Computed values

Within r2SCAN meta-GGA, an O atom (bonded to 1 In and 2 Zn; 2.75 Å from the defect) at an O vacancy holding one H (charge -1; as H on metal; the missing O was bonded to 1 In, 1 Ga and 2 Zn; nearest metals Ga at 1.7 Å, Zn at 1.9 Å, In at 2.1 Å, Zn at 2.2 Å and Zn at 3.4 Å) in non-crystalline InGaZnO4 formed by cooling at 270 kelvin per picosecond (remark: not checked against measurements; a learned potential made the glass; metals trap two of the electrons, and in HSE06 such forms are almost never as stable as charge +1; without the cell's charged background, about 0.2 eV higher per unit of positive charge; with the core hole its sign may differ) is found to have a ΔE_B(O 1s, initial state) with respect to the pristine-film O average of -0.59 eV and an initial-state O 1s core-level shift (CLS) from the same atom's binding energy in the pristine structure of -0.13 eV. Within r2SCAN meta-GGA, interstitial H near the SiO2/Si(111) interface (5.2 Å into the amorphous SiO2 from interface 1, bonded to 1 H at charge +1, bonded to 1 H at charge -1, Fermi level at the VBM of Si, against H2 molecules) (remark: one site in one model; its rebonding leaves an atom further out short of a bond; the defect moves or rebonds away from this site; not checked against measurements) is found to have a formation energy, charge state +1 of 0.30 eV, a formation energy, charge state 0 of 0.28 eV and a formation energy, charge state -1 of 1.01 eV.